First-principles data

When AsTe3 in P4/mmm is calculated with r2SCAN meta-GGA (remark: without LO-TO splitting), the maximum zone-center phonon frequency (no LO-TO splitting) is 167 cm⁻¹.

When Sr₂PdSe in R3̄m is calculated with GGA-PBEsol, the ΔHf is -1.14 eV atom⁻¹.

When TaS in P63/mmc is calculated with rSCAN, the density of states within about 0.4 eV of the Fermi energy is 0.568 states/eV per atom.

When ordered In₀.₅Al₁.₅NP in P3m1 is calculated with MS2, the density of states within about 0.2 eV of the Fermi energy is 0.083 states/eV per atom.